the gas-phase reaction SiMe3(NMe2) → SiMe3 + NMe2 by r2SCAN-D4//PBE0-D3(BJ) (remark: not checked against measurements) => bond dissociation enthalpy at 298 K 360.4 kJ/mol